Computed values

* layered hexagonal AlN alloyed with Mg and Zr (16.7% and 16.7% of the cation sublattice, respectively), flat layers imposed, clamped to the wurtzite phase's (0001) plane at -1% biaxial strain, one quasi-random Al32Mg8Zr8N48 cell: PBEsol (remark: not checked against measurements) energy relative to the wurtzite film 283.9 meV per formula unit
* layered hexagonal (held flat) GaN with Lu on 33.3% of the cation sites, clamped to the wurtzite phase's (0001) plane at -3% biaxial strain, one quasi-random Ga32Lu16N48 cell: PBEsol (remark: not checked against measurements) energy relative to the wurtzite film 440.7 meV per formula unit
* layered hexagonal GaN alloyed with Zn and Si (8.33% and 8.33% of the cation sublattice, respectively), flat layers imposed, clamped to the wurtzite phase's (0001) plane at +2% biaxial strain, one quasi-random Ga40Zn4Si4N48 cell: r2SCAN+rVV10 (remark: not checked against measurements) energy relative to the wurtzite film 459.7 meV per formula unit
* layered hexagonal AlN alloyed with Ca and Ti (8.33% and 8.33% of the cation sublattice, respectively), flat layers imposed, clamped to the wurtzite phase's (0001) plane at -3% biaxial strain, one quasi-random Al40Ca4Ti4N48 cell: r2SCAN (remark: not checked against measurements) energy relative to the wurtzite film 612.1 meV per formula unit